Crystal  System  Theory  Remark  Mean bond length ⟨r⟩ of the stretching bonds [angstrom]
OH-terminated α-cristobalite SiO2(101) with 4.9 single Si-OH groups per nm²  band of the O-H stretch of weakly hydrogen-bonded OH bonded to Si (2 modes per cell) at the reacting site after the step O-H* + SiMe3(NMe2) → O-SiMe3* + HNMe2, lateral cell size 1.6 nm²  HSE06-D3(BJ)  the product may have lower forms  0.960